Computed values

According to PBEsol, the Cr_Zr defect in Zr3O (P6_322, No. 182) (1-in-18 replacement) has a DOS within ~0.4 eV of E_F of 0.717 states/eV per atom, an electron spin polarization in an energy window around E_F of 1.60 %, a M_tot per cell of 1.477 μB and a largest local magnetic moment (spin contribution) of 2.019 μB.